{"formula": "B2AsP", "sg": "Pmc21, #26", "case": "element: P", "xc": "r²SCAN, initial state alone", "site-averaged P 2p3/2 BE (initial-state approximation) [eV]": 128.82, "span of 2p3/2 core-level energies over all phosphorus sites without final-state effects [eV]": 0.00}
{"formula": "B4AsP3", "sg": "Pmn21, #31", "case": "element: P", "xc": "r²SCAN, initial state alone", "site-averaged P 2p3/2 BE (initial-state approximation) [eV]": 128.63, "span of 2p3/2 core-level energies over all phosphorus sites without final-state effects [eV]": 0.06}